Computed values

At the r²SCAN+rVV10 level, Ca4 S1 Se3 (P4/mmm, tetragonal) shows a calculated least direct gap of 2.48 eV.